At the WC level, a neutral zinc-on-cobalt antisite (Zn_Co) in cubic zinc cobaltite (Fd-3m) (28-atom supercell) shows a net magnetic moment of the simulation cell (spin only) of 1 μB and a maximum atom-resolved spin moment of 0.227 μB.
At the DFT-PBEsol level, tantalum at the gallium position (Ta_Ga) (4-fold site) in beta-gallia (1 out of 16) (remark: doubtful: the moment doesn't fit the electron count, so bands are partly filled on this k-mesh) shows a net magnetic moment of the simulation cell (spin only) of 0.889 μB and a maximum atom-resolved spin moment of 0.334 μB.
At the r²SCAN+D3(BJ) level, calcium at the lanthanum position (Ca_La) (7-fold site) in orthorhombic La3BiO7 (Cmcm) (1 out of 12) shows a net magnetic moment of the simulation cell (spin only) of 1 μB and a maximum atom-resolved spin moment of 0.725 μB.
According to vdW-DF-C09, a neutral chlorine self-interstitial (Cl_i) in rhombohedral ZrSHCl (R3m) (28-atom supercell) (remark: doubtful) has a net magnetic moment of the simulation cell (spin only) of 0.266 μB and a maximum atom-resolved spin moment of 0.070 μB.
According to DFT-PBEsol, tin at the indium position (Sn_In) (next to 3 P and 1 Sb) in trigonal In3GaP2Sb2 (P3m1) (doped with 16.7% tin) (remark: doubtful) has a net magnetic moment of the simulation cell (spin only) of 0.100 μB and a maximum atom-resolved spin moment of 0.028 μB.
According to DFT-PBEsol, silver at the iridium position (Ag_Ir) in hexagonal Ti2IrAl3 (P6_3/mmc) (1 out of 6) (remark: doubtful) has a net magnetic moment of the simulation cell (spin only) of 3.991 μB.
According to DFT-r2SCAN, manganese at the copper position (Mn_Cu) in stannite-type copper cobalt tin sulphide (1 out of 8) (remark: doubtful: the moment doesn't fit the electron count, so bands are partly filled on this k-mesh) has a net magnetic moment of the simulation cell (spin only) of 4.879 μB and a maximum atom-resolved spin moment of 4.279 μB.
At the SCAN+rVV10 level, tantalum at the molybdenum position (Ta_Mo) (site 1 of 2) in triclinic lithium aluminum molybdate (P-1) (1 out of 8) shows a net magnetic moment of the simulation cell (spin only) of 1 μB and a maximum atom-resolved spin moment of 0.676 μB.
At the r²SCAN+D3(BJ) level, antimony at the silicon position (Sb_Si) in monoclinic ordered SiS0.5Se1.5 (Cm) (doped with 25% antimony) shows a net magnetic moment of the simulation cell (spin only) of 1 μB and a maximum atom-resolved spin moment of 0.218 μB.
According to vdW-DF2, sulfur at the chlorine position (S_Cl) in rhombohedral Rb3LaCl6 (R-3) (1 out of 18) has a net magnetic moment of the simulation cell (spin only) of 1 μB and a maximum atom-resolved spin moment of 0.866 μB.
At the DFT-r2SCAN level, a neutral yttrium vacancy defect (v_Y) in orthorhombic YTaN2O (Pmc2_1) (40-atom supercell) shows a net magnetic moment of the simulation cell (spin only) of 3 μB and a maximum atom-resolved spin moment of 0.612 μB.
At the DSH level, gallium at the magnesium position (Ga_Mg) in antifluorite dimagnesium germanide (Fm-3m) (1 out of 32) (remark: doubtful) shows a net magnetic moment of the simulation cell (spin only) of 1 μB.
According to DFT-r2SCAN, a neutral chlorine vacancy defect (v_Cl) in tetragonal actinium oxychloride (P4/nmm) (24-atom supercell) has a net magnetic moment of the simulation cell (spin only) of 0.999 μB and a maximum atom-resolved spin moment of 0.028 μB.
According to DFT (LDA), Cl substituting for F in Cs2CaMnF6 (Fm-3m) (1 in 18) has a net magnetic moment of the simulation cell (spin only) of 15 μB and a maximum atom-resolved spin moment of 4.870 μB.
At the rev-vdW-DF2 level, tantalum at the zirconium position (Ta_Zr) (site 2 of 4) in trigonal ordered ZrS1.75Se0.25 (P3m1) (1 out of 12) (remark: doubtful) shows a net magnetic moment of the simulation cell (spin only) of 0.255 μB and a maximum atom-resolved spin moment of 0.066 μB.
According to rev-vdW-DF2, gallium at the silicon position (Ga_Si) in tetragonal silicon(IV) oxide (I-42d) (1 out of 16) has a net magnetic moment of the simulation cell (spin only) of 1 μB and a maximum atom-resolved spin moment of 0.119 μB.
At the DFT (LDA) level, a neutral Ga vacancy (site 4 of 4) in Ga4Al3N7 (Cm) (28-atom cell) shows a net magnetic moment of the simulation cell (spin only) of 3 μB and a maximum atom-resolved spin moment of 0.694 μB.
At the DD-r²SCANH level, neutral interstitial copper (Cu_i) in cubic InGa6AlN8 (F-43m) (32-atom supercell) (remark: doubtful) shows a net magnetic moment of the simulation cell (spin only) of 0.500 μB and a maximum atom-resolved spin moment of 0.025 μB.
At the r²SCAN+rVV10 level, germanium at the boron position (Ge_B) in rhombohedral Be2H4BNO3F2 (R3) (1 out of 4) shows a net magnetic moment of the simulation cell (spin only) of 1 μB and a maximum atom-resolved spin moment of 0.149 μB.
According to DFT-PBEsol, tellurium at the iodine position (Te_I) (site 2 of 5) in triclinic Y6NiI10 (P-1) (doped with 10% tellurium) has a net magnetic moment of the simulation cell (spin only) of 1 μB and a maximum atom-resolved spin moment of 0.071 μB.
According to AM05+U, antimony at the nickel position (Sb_Ni) in wolframite nickel tungsten oxide (1 out of 4) (remark: not the ground state) has a net magnetic moment of the simulation cell (spin only) of 5 μB and a maximum atom-resolved spin moment of 1.743 μB.
According to PBEsol+SOC, a neutral sodium vacancy defect (v_Na) in tetragonal KNaSmNbO5 (P4/nmm) (36-atom supercell) (remark: doubtful) has a net magnetic moment of the simulation cell (spin only) of 18.83 μB, a maximum atom-resolved spin moment of 4.839 μB and a maximum on-site orbital magnetic moment (absolute value) of 1.841 μB.
At the r²SCAN+rVV10 level, boron at the silicon position (B_Si) in rhombohedral Zn3Si3WO12 (R3) (1 out of 6) shows a net magnetic moment of the simulation cell (spin only) of 1 μB and a maximum atom-resolved spin moment of 0.528 μB.
At the DFT-PBEsol level, a neutral aluminum vacancy defect (v_Al) (site 1 of 5) in rhombohedral Ga2Al5P4As3 (R3m) (42-atom supercell) (remark: doubtful: it relaxed to a cell whose proportions differ from the given one's by over 8%) shows a net magnetic moment of the simulation cell (spin only) of 1.36 μB and a maximum atom-resolved spin moment of 0.201 μB.
According to DFT-r2SCAN, sodium at the niobium position (Na_Nb) in fergusonite lutetium orthoniobate (1 out of 4) has a net magnetic moment of the simulation cell (spin only) of 4 μB and a maximum atom-resolved spin moment of 0.796 μB.
According to DFT-r2SCAN, a neutral indium vacancy defect (v_In) (site 3 of 8) in rhombohedral ordered InP0.375As0.625 (R3m) (48-atom supercell) (remark: doubtful: the moment doesn't fit the electron count, so bands are partly filled on this k-mesh) has a net magnetic moment of the simulation cell (spin only) of 2.187 μB and a maximum atom-resolved spin moment of 0.412 μB.
According to DFT-PBEsol, a neutral magnesium vacancy defect (v_Mg) in hexagonal caesium magnesium bromide (P6_3/mmc) (30-atom supercell) (remark: doubtful: the moment doesn't fit the electron count, so bands are partly filled on this k-mesh) has a net magnetic moment of the simulation cell (spin only) of 1.756 μB and a maximum atom-resolved spin moment of 0.170 μB.
At the r²SCAN-L level, gallium at the calcium position (Ga_Ca) in PbCl2-type calcium difluoride (1 out of 8) shows a net magnetic moment of the simulation cell (spin only) of 1 μB and a maximum atom-resolved spin moment of 0.491 μB.
According to DFT-HSE06, iron at the molybdenum position (Fe_Mo) (3-fold site) in trigonal MoVS3Te (P3m1) (1 out of 6) (remark: doubtful) has a net magnetic moment of the simulation cell (spin only) of 8.002 μB and a maximum atom-resolved spin moment of 3.276 μB.
According to DFT-HSE06, tin at the indium position (Sn_In) (4-fold site) in tetragonal indium(II) telluride (1 out of 16) (remark: doubtful) has a net magnetic moment of the simulation cell (spin only) of 1 μB.
At the DFT-PBEsol level, a neutral F interstitial in RaFeTeO6 (P312) (27-atom cell) shows a net magnetic moment of the simulation cell (spin only) of 7 μB and a maximum atom-resolved spin moment of 1.825 μB.
At the DFT-r2SCAN level, zinc at the nickel position (Zn_Ni) in rhombohedral BiNiF6 (R-3) (1 out of 4) (remark: doubtful: the cells may differ in a second way, such as a distortion that only some of them made, so their differences needn't come from the stated change) shows a net magnetic moment of the simulation cell (spin only) of 2.025 μB and a maximum atom-resolved spin moment of 0.888 μB.